| compound | symmetry | functional | remark | result | experimental value |
|---|---|---|---|---|---|
| KLiThSe3 | Cmcm | r2SCAN+rVV10 | - | highest phonon frequency 424 cm-1; highest longitudinal phonon frequency at gamma 424 cm-1; mean phonon frequency 156 cm-1; Debye temperature of the mean phonon frequency 299 K; widest phonon gap 102 cm-1; zero point energy 29.0 meV/atom | - |
| Rh2Al5 | P63/mmc, hexagonal | r2SCAN | - | highest phonon frequency 454 cm-1; mean phonon frequency 240 cm-1; Debye temperature of the mean phonon frequency 460 K; widest phonon gap 21 cm-1; zero point energy 44.6 meV/atom; isochoric specific heat at 298 K 0.453 J/(g K) | - |
| BiTeSe | C2/m | r2SCAN+rVV10 | - | highest phonon frequency 198 cm-1; highest longitudinal phonon frequency at gamma 190 cm-1; mean phonon frequency 97 cm-1; Debye temperature of the mean phonon frequency 187 K; widest phonon gap 33 cm-1; zero point energy 18.1 meV/atom | - |
| AuIrF6 | P-1, triclinic | r2SCAN+rVV10 | - | highest phonon frequency 641 cm-1; highest longitudinal phonon frequency at gamma 641 cm-1; mean phonon frequency 278 cm-1; Debye temperature of the mean phonon frequency 533 K; widest phonon gap 101 cm-1; zero point energy 51.7 meV/atom | - |
| RbAs | P212121, orthorhombic | r2SCAN+rVV10 | - | highest phonon frequency 213 cm-1; highest longitudinal phonon frequency at gamma 211 cm-1; mean phonon frequency 102 cm-1; Debye temperature of the mean phonon frequency 196 K; widest phonon gap 37 cm-1; zero point energy 19.0 meV/atom | - |
| 1T-VS2 | - | r2SCAN+rVV10 | has imaginary modes; may be too low, without LO-TO splitting | highest phonon frequency 408 cm-1 | - |
| Cs2PtF6 | P-3m1, trigonal | r2SCAN | - | highest phonon frequency 593 cm-1; highest longitudinal phonon frequency at gamma 593 cm-1; mean phonon frequency 235 cm-1; Debye temperature of the mean phonon frequency 451 K; widest phonon gap 257 cm-1; zero point energy 43.7 meV/atom | - |
| BaBiF7 | Pa-3 | r2SCAN | - | highest phonon frequency 546 cm-1; mean phonon frequency 255 cm-1; Debye temperature of the mean phonon frequency 489 K; widest phonon gap 72 cm-1; zero point energy 47.4 meV/atom; isochoric specific heat at 298 K 0.402 J/(g K) | - |
| NbO2 | C2 | r2SCAN | may be too low, without LO-TO splitting | highest phonon frequency 834 cm-1 | - |
| Ba2Mg3H10 | C2/m, monoclinic | r2SCAN | - | highest phonon frequency 1425 cm-1; mean phonon frequency 662 cm-1; Debye temperature of the mean phonon frequency 1270 K; widest phonon gap 16 cm-1; zero point energy 123.1 meV/atom; isochoric specific heat at 298 K 0.528 J/(g K) | - |
| Ni(VO)2(PO4)2 | P21/c, monoclinic | r2SCAN+U | - | highest phonon frequency 1198 cm-1; highest longitudinal phonon frequency at gamma 1198 cm-1; mean phonon frequency 487 cm-1; Debye temperature of the mean phonon frequency 933 K; widest phonon gap 132 cm-1; zero point energy 90.5 meV/atom | - |
| Cs2CdO2 | C2/m, monoclinic | r2SCAN+rVV10 | - | highest phonon frequency 599 cm-1; highest longitudinal phonon frequency at gamma 599 cm-1 | - |
| MgS | P63mc, hexagonal | r2SCAN | - | highest phonon frequency 434 cm-1; highest longitudinal phonon frequency at gamma 434 cm-1; mean phonon frequency 249 cm-1; Debye temperature of the mean phonon frequency 478 K; widest phonon gap 16 cm-1; zero point energy 46.3 meV/atom | MgS (NaCl type, Fm-3m): zone-centre LO phonon 430 cm⁻¹ |
| Rb2WS4 | Pnma, orthorhombic | r2SCAN+rVV10 | - | highest phonon frequency 499 cm-1; highest longitudinal phonon frequency at gamma 499 cm-1; mean phonon frequency 174 cm-1; Debye temperature of the mean phonon frequency 334 K; widest phonon gap 259 cm-1; zero point energy 32.4 meV/atom | - |
| K2BaTa2O7 | I4/mmm, tetragonal | r2SCAN | - | highest phonon frequency 881 cm-1; highest longitudinal phonon frequency at gamma 828 cm-1; mean phonon frequency 301 cm-1; Debye temperature of the mean phonon frequency 577 K; widest phonon gap 31 cm-1; zero point energy 55.9 meV/atom | - |
| CaTi3O7 | Pnma, orthorhombic | r2SCAN | - | highest phonon frequency 1041 cm-1; highest longitudinal phonon frequency at gamma 1041 cm-1; mean phonon frequency 394 cm-1; Debye temperature of the mean phonon frequency 755 K; widest phonon gap 151 cm-1; zero point energy 73.2 meV/atom | - |
| MoCl3 | P-31c | r2SCAN+U+rVV10 | - | highest phonon frequency 344 cm-1; mean phonon frequency 195 cm-1; Debye temperature of the mean phonon frequency 375 K; widest phonon gap 89 cm-1; zero point energy 36.3 meV/atom; isochoric specific heat at 298 K 0.452 J/(g K) | - |
| MgTi2O5 | C2/c, monoclinic | r2SCAN | - | highest phonon frequency 891 cm-1; highest longitudinal phonon frequency at gamma 890 cm-1; mean phonon frequency 398 cm-1; Debye temperature of the mean phonon frequency 764 K; widest phonon gap 0 cm-1; zero point energy 74.1 meV/atom | - |
| B2 ScPt | Pm-3m, cubic | r2SCAN | - | highest phonon frequency 295 cm-1; mean phonon frequency 128 cm-1; Debye temperature of the mean phonon frequency 246 K; widest phonon gap 55 cm-1; zero point energy 23.9 meV/atom; isochoric specific heat at 298 K 0.199 J/(g K) | Debye temperature 227 K (CsCl type, calorimetric, extrapolated to 0 K) |
| Rb3MgH5 | I4/mcm, tetragonal | r2SCAN | - | highest phonon frequency 1372 cm-1; mean phonon frequency 440 cm-1; Debye temperature of the mean phonon frequency 845 K; widest phonon gap 479 cm-1; zero point energy 81.9 meV/atom; isochoric specific heat at 298 K 0.546 J/(g K) | - |
| CaMgP2O7 | P-1 | r2SCAN | - | highest phonon frequency 1245 cm-1; highest longitudinal phonon frequency at gamma 1244 cm-1; mean phonon frequency 497 cm-1; Debye temperature of the mean phonon frequency 954 K; widest phonon gap 178 cm-1; zero point energy 92.5 meV/atom | - |
| Cu6SnWSe8 | F-43m | r2SCAN | - | highest phonon frequency 288 cm-1; mean phonon frequency 150 cm-1; Debye temperature of the mean phonon frequency 287 K; widest phonon gap 25 cm-1; zero point energy 27.9 meV/atom; isochoric specific heat at 298 K 0.288 J/(g K) | - |
| LaAgSnSe3 | P21/m | r2SCAN+rVV10 | - | highest phonon frequency 190 cm-1; highest longitudinal phonon frequency at gamma 190 cm-1; mean phonon frequency 105 cm-1; Debye temperature of the mean phonon frequency 201 K; widest phonon gap 0 cm-1; zero point energy 19.5 meV/atom | - |
| Ca2BiZrO6 | R3, rhombohedral | r2SCAN | may be too low, without LO-TO splitting | highest phonon frequency 664 cm-1 | - |
| CaAl2Sb2O7 | R32, rhombohedral | r2SCAN | - | highest phonon frequency 992 cm-1; highest longitudinal phonon frequency at gamma 992 cm-1; mean phonon frequency 386 cm-1; Debye temperature of the mean phonon frequency 741 K; widest phonon gap 147 cm-1; zero point energy 71.8 meV/atom | - |
| V2O(PO4) | I41/amd | r2SCAN+U | has imaginary modes; may be too low, without LO-TO splitting | highest phonon frequency 1087 cm-1 | - |
| LaRuGe3 | I4mm, tetragonal | r2SCAN | - | highest phonon frequency 286 cm-1; mean phonon frequency 151 cm-1; Debye temperature of the mean phonon frequency 291 K; widest phonon gap 0 cm-1; zero point energy 28.2 meV/atom; isochoric specific heat at 298 K 0.259 J/(g K) | - |
| RbBe2PH2 | Cmcm, orthorhombic | r2SCAN | - | highest phonon frequency 1454 cm-1; highest longitudinal phonon frequency at gamma 1449 cm-1; mean phonon frequency 595 cm-1; Debye temperature of the mean phonon frequency 1141 K; widest phonon gap 405 cm-1; zero point energy 110.6 meV/atom | - |
| LiAl(CN2)2 | Pbcn, orthorhombic | r2SCAN | - | highest phonon frequency 2315 cm-1; mean phonon frequency 620 cm-1; Debye temperature of the mean phonon frequency 1190 K; widest phonon gap 707 cm-1; zero point energy 115.3 meV/atom; isochoric specific heat at 298 K 1.09 J/(g K) | - |
| NiCr5S8 | P2/m, monoclinic | r2SCAN | - | highest phonon frequency 375 cm-1; mean phonon frequency 239 cm-1; Debye temperature of the mean phonon frequency 459 K; widest phonon gap 0 cm-1; zero point energy 44.5 meV/atom; isochoric specific heat at 298 K 0.539 J/(g K) | - |
| MoSeS | P-6m2, hexagonal | r2SCAN+rVV10 | - | highest phonon frequency 461 cm-1; highest longitudinal phonon frequency at gamma 461 cm-1; mean phonon frequency 248 cm-1; Debye temperature of the mean phonon frequency 477 K; widest phonon gap 32 cm-1; zero point energy 46.2 meV/atom | - |
| TlAgS | Pnma, orthorhombic | r2SCAN | - | highest phonon frequency 279 cm-1; mean phonon frequency 101 cm-1; Debye temperature of the mean phonon frequency 193 K; widest phonon gap 39 cm-1; zero point energy 18.7 meV/atom; isochoric specific heat at 298 K 0.210 J/(g K) | - |